DFT results

crystal & space group & case & method & remark & result \\
\hline
antimonselite (Sb₂Se₃) & - & Cu on the Sb site, at the 4c position, 5 × Se at ⟨d⟩ = 2.84 Å & r²SCAN+rVV10 with HSE06 band edges & a charge may not be stable; such peaks were too low in GaN; this method missed its lab check on levels & vertical emission energy for radiative electron capture by the -1 state 0.52 eV \\
InAl3As4 & P-43m & interstitial Mg, an ordered alloy & r²SCAN with HSE06 band edges & a lower state may be missing; the guest may have taken a host atom's site; such peaks were too low in GaN & PL peak position for radiative hole capture by the 0 charge state 0.67 eV \\